Simulation summary

MACE-MPA-0 (machine-learned potential) run on PtSSe, atomically thin sheet finished: average in-plane Young's modulus Y_2D = 49.71 N/m
PET-OMAD-S (machine-learned potential) run on TaSeS, atomically thin sheet finished: average in-plane Young's modulus Y_2D = 76.33 N/m